With DFT-LDA, we obtain for CuCo₃ (Pmmn) a net magnetization of 1.20 μB/atom.
With r²SCAN, we obtain for the ScGdSi (100) surface (I4/mmm) (t_film = 4.2 Å) a net magnetization of 2.67 μB/atom.
Calculations on the RuPu (110) surface (Pm3̄m) (t_film = 14.1 Å) with DFT-LDA (remark: doubtful) yield a net magnetization of 2.16 μB/atom.
With AM05, we obtain for the (110) surface of TiMnRhCo (F-43m) (8.4 Å film) (remark: doubtful) a net magnetization of 1.04 μB/atom.
Calculations on the (010) surface of V2Se3 (Cm) (5.2 Å film) with r²SCAN yield a net magnetization of 0.40 μB/atom.
With PBEsol+SOC, we obtain for NiCo₄ (Immm) a net magnetization of 1.41 μB/atom.
With GGA-PBEsol, we obtain for the HfBi₂FeO₆ (010) surface (P2₁/c) (t_film = 12.0 Å) a net magnetization of 0.40 μB/atom.
With HSE, we obtain for MnNiSe4 (C2/m) (remark: doubtful) a net magnetization of 0.43 μB/atom.
Calculations on NiPt₄ (I4/m) with r²SCAN yield a net magnetization of 0.51 μB/atom.
With HISS, we obtain for the MoCs₂OBr₅ (100) surface (I4mm) (t_film = 11.2 Å) a net magnetization of 0.11 μB/atom.
Calculations on the CrNbTe₅ (010) surface (P2₁/m) (t_film = 5.7 Å) with HSE yield a net magnetization of 0.43 μB/atom.
Calculations on CaV2O5 (Cmcm) with HSE yield a net magnetization of 0.25 μB/atom.
Calculations on the Pd₆MnMg (100) surface (I4mm) (t_film = 3.9 Å) with r²SCAN yield a net magnetization of 0.61 μB/atom.
With r²SCAN, we obtain for a (110) film of Al₂Co₃Mg (approximately 8 Å thick) (remark: doubtful: the cells may be in different spin or electronic states, so their differences needn't come from the stated change) a net magnetization of 0.38 μB/atom.
With HSE, we obtain for the (010) surface of Co6Al5Ge (Cmmm) (6.0 Å film) a net magnetization of 0.59 μB/atom.
Calculations on the CuPtCo (100) surface (I4mm) (t_film = 4.0 Å) with r²SCAN yield a net magnetization of 0.79 μB/atom.
Calculations on ZnMnSc₆N₂ (R32) with PBEsol+SOC yield a net magnetization of 0.35 μB/atom.
With HISS, we obtain for the VCrTlI₆ (112̄0) surface (P312) (t_film = 14.2 Å) a net magnetization of 0.67 μB/atom.
With HSE, we obtain for K2IrCl2Br4 (C2/m) a net magnetization of 0.11 μB/atom.
Calculations on Cu₄FeSeS₃ (Cm) with r²SCAN yield a net magnetization of 0.44 μB/atom.
Calculations on the Mn₂NbHf (110) surface (Fm3̄m) (t_film = 6.5 Å) with HSE yield a net magnetization of 0.97 μB/atom.
With r²SCAN, we obtain for ReZnF₆ (R3̄) a net magnetization of 0.38 μB/atom.
Calculations on FeTlRb₂O₄ (I4̄) with PBEsol+U (remark: not the ground state) yield a net magnetization of 0.62 μB/atom.
With GGA-PBEsol, we obtain for the (11-20) surface of Co4PtNi2 (R3m) (5.1 Å film) (remark: doubtful: the cell isn't fully relaxed) a net magnetization of 1.26 μB/atom.
Calculations on a sheet of TlMoOCl₄ (C2) (layer count 1) with r2SCAN+rVV10 yield a net magnetization of 0.14 μB/atom.
Calculations on the Ni₂PdCo₃ (101) surface (P4/mmm) (t_film = 4.9 Å) with GGA-PBEsol yield a net magnetization of 1.23 μB/atom.
Calculations on the tetragonal cerium orthoniobate (001) surface (t_film = 11.2 Å) with TASK yield a net magnetization of 0.17 μB/atom.
Calculations on Ni2PtF8 (C2/m) with GGA-PBEsol (remark: not the ground state) yield a net magnetization of 0.36 μB/atom.
Calculations on a (001) film of MoTi₂Ge₂Si₄ (≈13-Å-thick layer with the outermost Si substituted by Sn, indices in the ordered crystal's lattice basis) with GGA-PBEsol yield a net magnetization of 0.09 μB/atom.
With GGA-PBEsol, we obtain for the Sn₃Mn₂O₈ (100) surface (C2/m) (t_film = 10.0 Å) a net magnetization of 0.77 μB/atom.
With r²SCAN, we obtain for gadolinium digermanate (C2/m) a net magnetization of 1.27 μB/atom.
With SOGGA, we obtain for NiFe₄ (R3̄m) a net magnetization of 2.20 μB/atom. Measurements on Fe0.8Ni0.2 (alloy) find a saturation moment per atom of 2.22 μB.